Computed values

LaNbO$_6$Te in P-1 / DFT (r2SCAN) / average volume of lanthanum atoms by Bader partitioning: 18.1 Å^3 / average volume of niobium atoms by Bader partitioning: 9.6 Å^3 / average volume of tellurium atoms by Bader partitioning: 17.4 Å^3 / average volume of oxygen atoms by Bader partitioning: 14.3 Å^3
AlCsSe$_4$Th in P2$_1$/m / r2SCAN+rVV10 / nearest-neighbour bond length d(Al–Se): 2.34 angstrom / nearest-neighbour bond length d(Th–Se): 2.91 angstrom / nearest-neighbour bond length d(Cs–Se): 3.48 angstrom
Sc2Ni2Ga in Immm / DFT (r2SCAN) / Sc 3d orbital occupancy per atom: 1.8 / scandium 3d band centre (filled states only, Fermi level at zero): -2.12 eV / Ni 3d orbital occupancy per atom: 8.9 / nickel 3d band centre (filled states only, Fermi level at zero): -2.22 eV / Ga 4s orbital occupancy per atom: 1.3 / gallium 4s band centre (filled states only, Fermi level at zero): -7.15 eV
HMgPuSn in P4/nmm / hybrid DFT (HSE06) / calculated VBM–CBM gap: 0.00 eV
Cs3Pb2PaS6 in C2/m / r2SCAN+rVV10 / Pa 5f orbital occupancy per atom: 1.6 / occupied Pa 5f band centre relative to the VBM: -1.12 eV / S 3p orbital occupancy per atom: 4.7 / occupied S 3p band centre relative to the VBM: -1.66 eV
BPdPt$_4$ in C2/c / DFT (r2SCAN) / E$_{form}$: -0.15 eV per atom
Au$_5$SbZn in P4/mmm / hybrid DFT (HSE06) / calculated VBM–CBM gap: 0.00 eV
CrF$_5$SZn in P1 / r2SCAN+U / average volume of zinc atoms by Bader partitioning: 11.3 Å^3 / average volume of chromium atoms by Bader partitioning: 7.5 Å^3 / average volume of sulfur atoms by Bader partitioning: 23.7 Å^3 / average volume of fluorine atoms by Bader partitioning: 14.4 Å^3
Rb2(NH3)2C2 in C2/m / DFT (r2SCAN) / nearest-neighbour bond length d(N–H): 1.03 angstrom / nearest-neighbour C–C distance: 1.26 angstrom / nearest-neighbour bond length d(Rb–N): 3.12 angstrom
BaNi$_2$O$_{15}$Sc$_8$ in Cmc2$_1$ / r2SCAN+U / splitting between the top valence band and the next same-spin band: 0.00 eV
CuFeO$_8$P$_2$Rb in P2$_1$/c / r2SCAN+U / calculated VBM–CBM gap: 2.40 eV
C9H4Cl6O4 in P21 / r2SCAN+rVV10 / elastic tensor component C$_{46}$: -0.5 GPa